Simulation summary

formula & space group & system & theory & remark & A$_{iso}$(¹⁷⁷Hf) [MHz] & axial part (A∥ − A$_{iso}$)/2 of the ¹⁷⁷Hf hyperfine tensor [MHz] \\
\hline
hafnium zirconate & Pc, monoclinic & scandium–tungsten defect pair (Sc$_{Hf}$–W$_{Hf}$), polar orthorhombic phase, Hf and Zr in alternate (001) planes, charge 0, spin 1/2, about C1 symmetry, nucleus: Hf with 7 O at 2.03 to 2.26 Å, 3.8 Å from the atom with the most spin & HSE & hardly checked against measurements for such a metal; the isotropic part lacks core polarization & 2.94 & 0.30 \\
monoclinic hafnium dioxide & P2$_1$/c, monoclinic & iridium incorporated on the hafnium sublattice, charge +2, spin 3/2, about C1 symmetry, nucleus: Hf with 7 O at 2.02 to 2.40 Å, 3.39 Å from the atom with the most spin & PBEsol on HSE06 geometries & hardly checked against measurements for such a metal; the ground state is unsure; the isotropic part lacks core polarization & 5.97 & 0.73 \\
hafnium orthosilicate & I4$_1$/amd, tetragonal & fluorine–titanium defect pair (F$_{O}$–Ti$_{Hf}$), charge 0, spin 1/2, about Cs symmetry, nucleus: Hf with 8 O at 2.11 to 2.27 Å, 3.57 Å from the atom with the most spin & r2SCAN on HSE06 geometries & hardly checked against measurements for such a metal; the isotropic part lacks core polarization & 9.92 & 0.42 \\
C-type yttrium(III) oxide & - & fluorine–hafnium defect pair (F$_{O}$–Hf$_{Y}$), charge -2, spin 1, on the Y site with 6 O at a mean 2.28 Å, about C1 symmetry, nucleus: Hf with 5 O at 2.09 to 2.24 Å, part of the defect, 3.72 Å from the atom with the most spin & HSE & hardly checked against measurements for such a metal; the isotropic part lacks core polarization & -8.38 & 4.10 \\